At the PBEsol level, tetragonal Zn2PBr [I-42d, #122] shows an electron effective mass m* of 0.15 mₑ.

At the vdW-DF level, Ca2Na2SeTeF2 [P4mm] shows an electron effective mass m* of 0.30 mₑ.

At the TM level, tetragonal PoAlGaS4 [I-4, #82] shows an electron effective mass m* of 0.39 mₑ.

According to PBEsol, trigonal GaTl2NaF6 [P-3m1, #164] has an electron effective mass m* of 0.66 mₑ.

At the rev-vdW-DF2 level, trigonal PSCl [P3m1, #156] shows an electron effective mass m* of 0.68 mₑ.

At the PBEsol level, monoclinic MoYN3 [P21/m, #11] shows an electron effective mass m* of 0.79 mₑ.

At the HLE16 level, monoclinic ordered Mg0.25Cd0.75Se0.25S0.25Te0.5 [Pm, #6] shows an electron effective mass m* of 0.21 mₑ.

According to mBEEF, CsBiSeTe [R3m] has an electron effective mass m* of 0.19 mₑ.

At the r2SCAN+rVV10 level, PbHg2Zn2Se5 [I-4m2] (remark: doubtful) shows an electron effective mass m* of 0.14 mₑ.

According to PBEsol, Pb3ZnSeTe3 [Amm2] has an electron effective mass m* of 0.17 mₑ.

According to N12, Cu2ScGaSe4 [I-42m] has an electron effective mass m* of 0.80 mₑ.

At the PBEsol level, Y4Se3STe2 [C2] (remark: doubtful) shows an electron effective mass m* of 0.36 mₑ.

According to TM, CsLiCdS2 [I-4m2] has an electron effective mass m* of 0.27 mₑ.

According to PBEsol, Al2GaB2P5 [Cm] (remark: doubtful: the gap is so narrow that the bands may be inverted) has an electron effective mass m* of 0.32 mₑ.

At the vdW-DF-cx level, cubic AgNa3I3Br [Pm-3m, #221] shows an electron effective mass m* of 0.22 mₑ.

At the TASK level, trigonal IrCuK2H6 [P-3m1, #164] shows an electron effective mass m* of 0.79 mₑ.

According to LDA, orthorhombic GaAgSTe [I212121, #24] has an electron effective mass m* of 0.08 mₑ.

At the PBEsol level, CdZn2Te3 [P31m] shows an electron effective mass m* of 0.08 mₑ.

According to r2SCAN, rhombohedral InLuSe2 [R-3m, #166] has an electron effective mass m* of 1.09 mₑ.

At the TASK level, cubic Mg4SeO3 [Pm-3m, #221] shows an electron effective mass m* of 0.34 mₑ.

According to PBEsol, monoclinic SnInTlHgBr4 [Cm, #8] has an electron effective mass m* of 0.29 mₑ.

At the mBEEF level, monoclinic ordered Ba2MgSb1.5As0.5 [Cm, #8] shows an electron effective mass m* of 0.41 mₑ.

At the PBEsol level, MgGaAlSe2STe [P1] shows an electron effective mass m* of 0.23 mₑ.

At the MN15-L level, orthorhombic ordered AlAs0.75Sb0.25 [Amm2, #38] (remark: doubtful) shows an electron effective mass m* of 0.31 mₑ.

At the HSE06 level, tetragonal Ag2BeSiS4 [I-4, #82] shows an electron effective mass m* of 0.26 mₑ.

According to rVV10, monoclinic CoAsO4 [C2/m, #12] has an electron effective mass m* of 1.03 mₑ.

According to r2SCAN, rhombohedral SnHgPb3S5 [R3m, #160] (remark: doubtful) has an electron effective mass m* of 0.19 mₑ.

At the HSE06 level, monoclinic ordered Li3AuI0.5Br1.5 [C2, #5] shows an electron effective mass m* of 0.48 mₑ.

According to MS-B86bl, In4SeS3 [Pm] has an electron effective mass m* of 0.16 mₑ.

At the r2SCAN level, cubic CaSrGe [F-43m, #216] shows an electron effective mass m* of 0.52 mₑ.

According to PBEsol, rhombohedral InRbS2 [R-3m, #166] has an electron effective mass m* of 0.20 mₑ.

At the r2SCAN level, BaYAgSTeSe [Cmc21] shows an electron effective mass m* of 0.53 mₑ.